DFT results

| compound | space group | system | theory | migration barrier for Co by vacancies along the easiest path, by a learned potential [eV] |
|---|---|---|---|---|
| CoFeSc | Imma, orthorhombic | ion: Co, by: vacancy, directions: 1 | a learned potential (on structures that it relaxed and DFT didn't) | 1.15 |